Calculated properties

When tetragonal Ir1 Pd1 Sn2 Sr1 in P4/nmm, no. 129 is calculated with r2SCAN, the Sr 4d PDOS at E_F (states/eV/Sr atom) is 0.46, the Ir 5d PDOS at E_F (states/eV/Ir atom) is 0.55, the Pd 4d PDOS at E_F (states/eV/Pd atom) is 0.25, the Sn 5s PDOS at E_F (states/eV/Sn atom) is 0.061 and the Sn 5p PDOS at E_F (states/eV/Sn atom) is 0.48. We ran r2SCAN on tetragonal Pd9 Sb2 Zn1 in P4/mmm, no. 123 and found that its Pd 4d PDOS at E_F (states/eV/Pd atom) is 0.30, its Zn 3d PDOS at E_F (states/eV/Zn atom) is 0.004, its Sb 5s PDOS at E_F (states/eV/Sb atom) is 0.014 and its Sb 5p PDOS at E_F (states/eV/Sb atom) is 0.11.